Computed values

At the HSE level, LuScNb2O8 (space group Cm) shows a density of 5.205 g/cm³, a mean distance to the nearest neighbour of 1.937 Å, a lattice constant a of 13.09 Å, a lattice constant b of 3.917 Å, a lattice constant c of 6.937 Å and a β of the conventional cell of 106.7 °.

At the GGA-PBEsol level, CdBe7S5Se3 (space group P3m1) shows a mean electron effective mass of 0.50 m_e.

According to HISS, Ca3EuSn8 (space group P-3m1) has a net magnetic moment of 0.6 μB/atom.

At the MACE-MPA-0 (machine-learned potential) level, NbCoSi (space group P4/nmm) shows an elastic constant C44 of 109.8 GPa, a Poisson's ratio (Hill average) of 0.277, a longitudinal speed of sound in a polycrystal of 6.777 km/s, a transverse speed of sound in a polycrystal of 3.764 km/s and an elastic Debye temperature of 522.8 K.

According to rSCAN, TiRuCoGa (space group F-43m) (under 4 GPa) has a volume of 13 Å³/atom.

According to r²SCAN, PdAg2 (space group P-3m1) has a density of 10.91 g/cm³, a mean distance to the nearest neighbour of 2.820 Å, a lattice constant a of 2.852 Å, a lattice constant c of 6.962 Å and a mean distance from the Ag site to its 12 nearest neighbours of 2.855 Å.

At the DFT-LDA level, SrCuPF (space group P4/nmm) (at the lattice parameters of SrCuAsF) shows a density of states within about 0.2 eV of the Fermi level of 0.359 states/eV per atom.

At the r²SCAN level, Hf4PdAg (space group Cmmm) shows a formation energy of -0.3 eV/atom.

At the MACE-MPA-0 (machine-learned potential) level, NiRu3 (space group C2/m) shows a shear modulus (Hill average) of 150.3 GPa, a Young's modulus (Hill average) of 380.9 GPa, a Poisson's ratio (Hill average) of 0.268, a longitudinal speed of sound in a polycrystal of 6.475 km/s, a transverse speed of sound in a polycrystal of 3.648 km/s and an elastic Debye temperature of 509.9 K.

At the SevenNet-l3i5 (machine-learned potential) level, CaGa2SiN4 (space group I-42m) (at 6 GPa) shows a volume of 12 Å³/atom.

According to rVV10, TiSSe (space group Pmn2_1) has a calculated band gap of 0.0 eV.

According to r²SCAN, Fr4Au4Se3S (space group Imm2) (under 1.5 GPa) has a mean electronic relative permittivity of 4.609 and a long-wavelength refractive index (mean over directions) of 2.147.

At the r²SCAN level, AlRhF6 (space group R-3) (uniaxially strained by +1.5% along [1-100]) shows an energy relative to the unstrained cell of 0.548 meV/atom and a uniaxial stress, positive in tension of 1.039 GPa.

According to HISS, Al4P2BiSb (space group P-4m2) has a calculated band gap of 1.1 eV.

At the r²SCAN level, Sr4ZnCdBi4 (space group Cm) (ε_biax = +3.6% in the (001) plane, all other strains zero) (remark: without LO-TO splitting) shows a highest zone-center phonon frequency of 140 cm-1.

According to DFT-LDA, MgCuP (space group P4/nmm) has a bulk modulus of 107 GPa.